| compound | symmetry | method | remark | result |
|---|---|---|---|---|
| MoSe2(0001) on top of BaMgF4(010) | - | r2SCAN+rVV10 | - | work of separation per unit area 0.303 J m⁻²; minimum atom–atom distance between film and substrate 3.08 angstrom; interfacial dipole shift 0.112 eV |
| In0.375Al0.1875Ga0.4375As/GaAsSb (87.5% Sb) heterojunction, strained to InP (001) | - | HSE06 + spin-orbit coupling | - | band offset CBM(GaAs0.125Sb0.875) − CBM(In0.375Al0.1875Ga0.4375As) 0.543 eV; band offset VBM(In0.375Al0.1875Ga0.4375As) − VBM(GaAs0.125Sb0.875) -0.810 eV; calculated band gap of In0.375Al0.1875Ga0.4375As 0.926 eV; calculated band gap of GaAs0.125Sb0.875 0.659 eV |
| film of BaNb2O6(021) on PdS2(001) | - | r2SCAN+rVV10 with HSE06 band edges | - | band offset VBM(BaNb2O6) − VBM(PdS2) -2.16 eV; band offset CBM(BaNb2O6) − CBM(PdS2) 1.27 eV |
| Tb3Al | No. 221 | r²SCAN | - | relative mass increase Δm/m_0 for the first Al uptake step 2.7 % |
| R-3m BaTiF6(01-12) on R-3m SrZrN2(10-14) | - | r2SCAN+rVV10 with HSE06 band edges | - | band offset VBM(BaTiF6) − VBM(SrZrN2) -6.02 eV; band offset CBM(BaTiF6) − CBM(SrZrN2) -0.525 eV |
| C2/m Al2O3(100) on F-43m ZnS(110) | - | r2SCAN+rVV10 with HSE06 band edges | - | band offset VBM(Al2O3) − VBM(ZnS) -1.16 eV; band offset CBM(Al2O3) − CBM(ZnS) 2.08 eV |
| Hf3Ge2(110) on top of CsS(101) | - | r2SCAN+rVV10 | this method failed a lab check: work of separation | work of separation per unit area 1.78 J m⁻² |
| BAs(110) contacted by TiSi | - | r2SCAN with HSE06 band edges | this method failed a lab check: a barrier's change between two contacts on one III–V crystal; this method failed a lab check: a barrier's change between two nitrides or other such compounds on Si or Ge | n-type SBH 1.21 eV; p-type SBH 0.551 eV |
| tetragonal WSi2 | - | r²SCAN | - | energy liberated by reaction with solid Al 0.03 eV per Al atom; relative mass increase Δm/m_0 for the first Al uptake step 56.2 % |
| Fm-3m Pd(111) on P63mc CdSe(10-10) | - | r2SCAN+rVV10 | this method failed a lab check: work of separation | work of separation per unit area 1.62 J m⁻² |
| In0.9375Ga0.0625As0.9375Sb0.0625/In0.5Al0.5As on InAs(001) | - | HSE06 + spin-orbit coupling | - | band offset CBM(In0.5Al0.5As) − CBM(In0.9375Ga0.0625As0.9375Sb0.0625) 0.639 eV; band offset VBM(In0.9375Ga0.0625As0.9375Sb0.0625) − VBM(In0.5Al0.5As) 0.187 eV; calculated band gap of In0.9375Ga0.0625As0.9375Sb0.0625 0.202 eV; calculated band gap of In0.5Al0.5As 1.03 eV |
| P21/m PbTi3O7(001) on P63/m Si3N4(0001) | - | r2SCAN+rVV10 with HSE06 band edges | - | band offset VBM(PbTi3O7) − VBM(Si3N4) -1.54 eV; band offset CBM(PbTi3O7) − CBM(Si3N4) -4.05 eV |